Calculated properties

* beta-TaNO (P2$_1$/c), fluorine substituting for oxygen (F$_{O}$), 1 in 8: PBE lattice parameter along the a axis 5.016 Å, unit-cell parameter b 5.070 Å, c lattice constant 5.241 Å, average distance from the impurity site to the 3 nearest atoms 2.201 Å, per-atom volume change ΔV/V$_0$ 0.618 %